We ran r2SCAN on the Ru<sub>Fe</sub> defect in awaruite (FeNi<sub>3</sub>) (site fraction 1/8) and found that its substitution energy is 0.92 eV.

We ran HSE06 on the Sb<sub>Bi</sub> defect in cubic potassium bismuthide [No. 225] (site fraction 1/8) and found that its substitution energy is -0.13 eV.

When a 2D form of monoclinic VHf<sub>3</sub>Se<sub>6</sub>Te<sub>2</sub> [No. 6] (1L) is calculated with HSE06+D3(BJ), the electronic density of states near the Fermi level (within about 0.2 eV) is 0.208 states/eV per atom, the spin polarisation in the vicinity of the Fermi level is 38.40 % and the maximum spin magnetic moment on a single atom is 1.831 Bohr magnetons.

We ran mBEEF on a neutral Pt-on-Nb antisite (site 2 of 2) in a sheet of PtSnNb2S8 (36-atom cell) and found that its electronic density of states near the Fermi level (within about 0.4 eV) is 0.242 states/eV per atom.

When Ta3Pt4 [I4/mmm] is calculated with r2SCAN, the lattice parameter a is 3.365 Å, the unit-cell edge length c is 20.37 Å, the volumetric mass density is 19.05 g/cm^3, the mean nearest-neighbour distance is 2.719 Å and the shortest interatomic distance is 2.698 Å.

When the (10-10) trigonal MnBaP<sub>2</sub>Se<sub>8</sub> surface [No. 147] (15.8 Å thick film) is calculated with PBEsol, the electron affinity (EA) is 5.24 eV.

When the (10-10) D019 Ir<sub>3</sub>W surface (14.3 Å thick film) is calculated with r2SCAN, the E<sub>surf</sub> is 3.21 J m-2.

When cubic tantalum [No. 229] is calculated with PET-MAD-S 1.6 (machine-learned potential), the isotropic shear modulus μ (Hill approximation) is 35.75 GPa, the Young's modulus (Voigt–Reuss–Hill average) is 98.62 GPa, the second-order elastic constant C<sub>11</sub> is 166.5 GPa, the second-order elastic constant C<sub>12</sub> is 121.1 GPa, the second-order elastic constant C<sub>44</sub> is 48.48 GPa and the polycrystalline Poisson's ratio ν (Hill average) is 0.379. Measurements on it find a shear modulus of 68.65 GPa, a Young's modulus of 185 GPa (bcc, 293 K), a C11 of 266.32 GPa (bcc), a C12 of 157 GPa (bcc, single crystal, 300 K, adiabatic), a C44 of 82.55 GPa (cubic, single crystal, 298 K) and a Poisson's ratio of 0.35 (annealed).

When the (10-10) surface of CaCu2Si [P63/mmc] (10.5 Å film) is calculated with WC (remark: doubtful), the electronic density of states near the Fermi level (within about 0.2 eV) is 0.457 states/eV per atom.

We ran PBEsol on the Sb<sub>Ta</sub> defect in rock-salt tantalum carbide [No. 225] (site fraction 1/27) and found that its electronic density of states near the Fermi level (within about 0.4 eV) is 0.284 states/eV per atom.

When tetragonal RuNb<sub>5</sub> [No. 123] is calculated with vdW-DF2, the calculated band-gap energy is 0.00 eV.

We ran SCAN+rVV10 on the Sn<sub>Ge</sub> defect in cubic Sc<sub>4</sub>Ge<sub>3</sub> [No. 220] (8.33% Sn substitution) and found that its electronic density of states near the Fermi level (within about 0.4 eV) is 0.485 states/eV per atom.

We ran PBEsol on a (110) film of ScAuAg (about 7 Å thick) and found that its work function is 4.18 eV.

When the (110) tetragonal Al<sub>5</sub>Ir<sub>4</sub>Nb surface [No. 123] (4.2 Å thick film) is calculated with r²SCAN+SOC (remark: doubtful: it includes the strain energy of another functional's geometry), the E<sub>surf</sub> is 2.17 J m-2.

We ran HSE12 on a vanadium-on-Ta substitution (next to 7 Mo and 7 Ta) in rhombohedral Mo<sub>2</sub>Ta<sub>3</sub> [No. 166] (site fraction 1/21) and found that its electronic density of states near the Fermi level (within about 0.4 eV) is 0.594 states/eV per atom.

We ran HSE06 on the Hg<sub>Zn</sub> defect (site 2 of 4) in 8H-zinc sulfide (3.12% Hg substitution) and found that its calculated largest energy gap near the Fermi level is 3.042 eV and its calculated energy separation between the highest filled and lowest empty states is 3.042 eV. Experimentally, undoped ZnS (8H, P63mc) has a band gap of 3.83 eV.